| crystal | case | method | result |
|---|---|---|---|
| antipolar orthorhombic (Pbca) Hf0.5Zr0.5O2 with Mg on 3.12% of the cation sites and compensating vacancies on 1.56% of the O sites | clamped to the polar phase's (001) plane at +3% biaxial strain, in its own lowest orientation, one quasi-random Zr16Hf15MgO63 cell | r2SCAN+rVV10 | average Bader charge of Mg 1.77 e; average Bader charge of Hf 2.73 e; average Bader charge of Zr 2.69 e; average Bader charge of O -1.36 e |
| tetragonal (P42/nmc) ZrO2 with Mg on 6.25% of the cation sites and Mo on 6.25% of the cation sites | stress-free, one quasi-random Zr28Mg2Mo2O64 cell | r2SCAN+rVV10 | average Bader charge of Mg 1.78 e; average Bader charge of Zr 2.69 e; average Bader charge of Mo 2.82 e; average Bader charge of O -1.32 e |